Simulation summary

compound; space group; case; functional; result
1T-VSeS; #156; -; r2SCAN+rVV10; "lattice constant a 3.262 Å; lattice constant c 6.034 Å; density 4.838 g/cm³; mean distance to the nearest neighbour 2.384 Å"
tetragonal BiY2O2; #139; under 2.5 GPa pressure; r2SCAN meta-GGA; volume 19.6 Å³/atom
triclinic AuNa4I2Cl; #2; -; r2SCAN meta-GGA; "density 4.151 g/cm³; mean distance to the nearest neighbour 2.998 Å; lattice constant a 8.640 Å; lattice constant b 8.657 Å; lattice constant c 8.698 Å; mean distance from the Na site to its 6 nearest neighbours 3.072 Å"
monoclinic Zn3Cd2Se3Te2; #8; cell parameters taken from Mg2Zn3Se3Te2; r2SCAN meta-GGA; hole mass (harmonic mean over directions) 0.269 m_e
rhombohedral Al3GaP3As; #160; -; TASK; hole mass (harmonic mean over directions) 0.333 m_e
orthorhombic carbon dioxide (CO2); #62; under 0.5 GPa pressure; HSE06+D3; "longest distance from C to its first shell of neighbours 1.162 Å; change in volume -5.748 %"
trigonal Sn3ZrS5Te3; #156; -; rev-vdW-DF2; volume 26.2 Å³/atom
monoclinic BiLuH2O2S2; #6; -; BLYP; electron effective mass 0.63 m_e